First-principles data

When N-vacancy-assisted migration of N-site P in rock-salt ZrN (path: the lowest for long-range travel) is calculated with RPBE (remark: not checked against measurements), the migration energy barrier is 3.66 eV, the migration volume (positive if pressure raises the barrier) is 4.3 Å³, the rate of change of the diffusion barrier with equibiaxial tensile strain in the (001) plane, lowest value over orientations is -367 meV/%, the dE_m/dε for in-plane biaxial strain, (001) plane (ε > 0 in tension, max. over orientations) is 34 meV/%, the min. dE_m/dε over orientations (uniaxial stress ∥ [100], tensile ε > 0) is -151 meV/% and the (∂E_m/∂ε)_max over orientations, uniaxial stress along [100], tension positive is 178 meV/%.

When an F atom (bonded to Mo, and to Mo of the surface) of intact adsorbed MoF6 on Mo(110) with half a monolayer of O adsorbed at three-fold hollows in a (2×1) pattern (θ = 0.89 nm⁻²) is calculated with r2SCAN on r2SCAN+rVV10 geometries (remark: partly dissociated, with a bond stretched by over 18%; at best metastable, as a reacted form is lower; a bond of the surface opens), the Bader atomic charge q(F) in the electronic ground state is -0.70 e, the Bader charge of F with the core hole (hole charge included) is -0.04 e and the screening electrons gained by the adsorbate with the core hole (Bader count, which overstates charge transfer) is 0.58.

We ran LAK on r2SCAN geometries on an O atom (neighbours Ga at 1.80 Å (which has 4 O), Zn at 1.87 Å (4 O), Zn at 1.96 Å (3 O); 2.47 Å from the defect) at an O vacancy holding one H (charge +1; as H on metal; the missing O was bonded to 1 In, 1 Ga and 2 Zn; nearest metals In at 2.0 Å, Zn at 2.3 Å, Zn at 2.4 Å, Ga at 2.7 Å and Zn at 3.5 Å) in amorphous phase of In-Ga-Zn-O with 1:1:2 cation stoichiometry (remark: such values missed their lab check; a learned potential made the glass; includes a lasting rearrangement of the glass) and found that its ¹⁷O C_Q is 4.64 MHz and its asymmetry parameter of the nuclear quadrupole interaction is 0.44.

We ran a mean-field microkinetic model on r2SCAN+rVV10//rev-vdW-DF2 (worse than guessing on published processes) on thermal ALD of Ir on Ir(111) from Ir(EtCp)(cod), then O3, then H2 (doses: 10 Pa for 2 s then 100 Pa for 10 s then 100 Pa for 10 s, with 5 s purges, cod: 1,5-cyclooctadiene) (remark: this model missed its lab check; the model has no sink for the precursor's carbon, so any that stays limits growth; no sign that the precursor is stable) and found that its top of the ALD temperature window over a 50 to 400 °C sweep is 400 °C.

We ran HSE06 hybrid DFT on interstitial P in InP (indium phosphide) (lowest-energy structure taken separately for each charge) (remark: it may have changed its form) and found that its change in defect formation energy at +2% biaxial strain in the (001) plane, most favorable orientation, charge state 0 is -268 meV.

When a pair made of substitutional P and interstitial H in Ge (at the measured lattice, charge 0, atom: Ge with 1 H at 1.60 Å, 3 Ge at 2.42 Å and 1 P at 3.11 Å, 1.6 Å from the defect) is calculated with r2SCAN ΔSCF (remark: such values missed their lab check; one k-point can split like atoms by about 0.3 eV), the ΔBE(Ge 2p) vs. defect-free bulk is -0.24 eV, the Ge 2p BE shift due to initial-state effects, relative to the perfect lattice is -0.31 eV and the final-state relaxation contribution to the Ge 2p BE shift from the perfect-lattice value is 0.07 eV.

We ran transition-state theory on ωB97M-V//r2SCAN+rVV10 on the reaction [C4H7O2]* + Ru(EtCp)2 → EtCp* + [C4H7O2]Ru(EtCp) (Ru(EtCp)2 = bis(ethylcyclopentadienyl)ruthenium) at a full inhibitor layer of butanoic acid (bound by nPrCOOH + OH* → C4H7O2* + H2O; 3.4 per nm²), less one molecule per cell, on amorphous SiO2 surface with an OH density of 4.1 nm⁻² (cell footprint 1.45 nm², gas pressure set to 10 Pa) (remark: not checked against measurements; from a constrained structure, not a true saddle; one patch of a glass that a learned potential made; the slab has a lower form; with estimated vibrations) and found that its log10 of the surface reaction rate constant relative to the adsorbed state, k in s⁻¹, T = 250 °C is -28.2.

We ran PBEsol on HSE06 geometries on a pair made of antisite Zn on the Ga sublattice and antisite Zn on the Ga sublattice in InGaZnO4 (indium gallium zinc oxide) (P2/m, no. 10) (Ga and Zn ordered in rows, charge 0, spin 1, about C2h symmetry, nucleus: In with 6 O at 2.15 to 2.21 Å, 4.62 Å from the atom with the most spin, mean of 4 alike) (remark: a mean over unlike nuclei or directions; not a gapped ground state in this method; the isotropic part lacks core polarization) and found that its ¹¹⁵In isotropic hyperfine constant is -9.96 MHz and its axial hyperfine parameter b for indium-115 (with A∥ = a + 2b) is 0.22 MHz.

We ran ωB97M-V//ωB97X-D3(BJ) on the gas-phase dissociation GeF4(py)⁻ → GeF4⁻ + pyridine (py: pyridine) (remark: not checked against measurements) and found that its reaction energy for dissociation at 0 K is 0.63 eV.

When free-standing h-BN monolayer with one B vacancy and one W adatom, at 4% biaxial tensile strain is calculated with HSE06+rVV10 on r2SCAN+rVV10 geometries (remark: the same calculation in r2SCAN+rVV10 missed its lab check), the binding energy at the global-minimum site with respect to the free atom, positive if bound is 10.97 eV, the energy of the transition state for crossing the sheet, with the free atom as zero is -10.30 eV, the most favourable site energy, adatom on the perfect sheet taken as zero is -10.57 eV and the ΔE_TS for passing through the sheet (ref. adatom on pristine sheet) is -9.90 eV.

We ran HSE06-D3(BJ)//r2SCAN+rVV10 on the reaction [C4H9S]* + HfCl4 → Cl* + [C4H9S]HfCl3* at a full inhibitor layer of butanethiol (bound by BuSH + OH* → C4H9S* + H2O; 3.1 per nm²), less one molecule per cell, on amorphous Ta2O5 with 4.7 OH per nm² (1.27 nm² cell) (remark: not checked against measurements; one patch of a glass that a learned potential made; the slab has a lower form) and found that its E(adsorbed products) − E(separated reactants) is -2.12 eV and its reaction energy including product desorption, relative to the separated reactants is 0.51 eV.

When ZrO2, tetragonal, S.G. P42/nmc, cation sites 6.25% La and 6.25% Nb (unstressed, disorder represented by a single Zr28La2Nb2O64 quasirandom cell) is calculated with r2SCAN+rVV10 (remark: not checked against measurements), the computed bandgap energy (counting any defect levels) is 3.72 eV.

We ran ωB97M-V//ωB97X-D3(BJ) on the gas-phase abstraction Cu(iPr-amd) + OH → Cu(CH3CH(CH3)NC(CH2)NCH(CH3)CH3) + H2O (iPr-amd: N,N'-diisopropylacetamidinate) (remark: this method missed its lab check on transition metals' reaction enthalpies) and found that its enthalpy of reaction at 298 K is -85.2 kJ/mol, its molar Gibbs energy change on reaction at 100 °C and a pressure of 1 bar is -85.3 kJ/mol, its molar Gibbs energy change on reaction at 200 °C and a pressure of 1 bar is -85.5 kJ/mol, its molar Gibbs energy change on reaction at 300 °C and a pressure of 1 bar is -85.7 kJ/mol and its molar Gibbs energy change on reaction at 400 °C and a pressure of 1 bar is -86.0 kJ/mol.

We ran PBE0-D3(BJ)/SMD//B3LYP-D4 on Sn–O hydrolysis (cluster: Sn(OH)3-OSn(OH)3, model for: SnO2, reagent and solvent: water) (no further explicit waters, etchant at 1 mol/L, hydrolysis) (remark: this method missed its lab check; the change with temperature is unreliable; the metal has fewer neighbors than in many solids, so may react far more easily than its film; the metal may hold too few waters; ωB97M-V's barriers on metals are below measured ones; forms with a further bridge, which can be much lower, were left out) and found that its lg(k/s⁻¹) per bond from Eyring theory in pure H2O at 80 °C is 7.8 and its lg(k/s⁻¹) per bond from Eyring theory in pure H2O at 160 °C is 8.4.

When a dangling bond on an As atom back-bonded to two Ga atoms close to the As-terminated GaAs(001)/Al2O3 interface (0.7 Å into the GaAs from interface 1, the upper As-terminated (001) face of GaAs against Al2O3, total charge 0, reaction: among the atoms of As• + H2O, a step that breaks O-H and forms As-H and Al-O) is calculated with LC-ωPBE + transition-state theory with a kT/h prefactor (remark: one path at one site in one model; a more direct path may be much lower; the reactants have a lower arrangement; not checked against measurements), the base-10 logarithm of the zero-point-corrected forward rate in s⁻¹ at 125 °C is 10.6 and the base-10 logarithm of the zero-point-corrected forward rate in s⁻¹ at 400 °C is 11.8.

When an extra Al atom in hydrogenated amorphous carbon (a-C:H) with 36% H (charge 0, mean over cells' lowest sites) is calculated with DD-PBE0 on r2SCAN geometries (remark: not checked against measurements; the glass is a bond-switching model; the glass settled further in some cells; an electronic state is unsure), the solution energy relative to an isolated Al atom is -1.87 eV.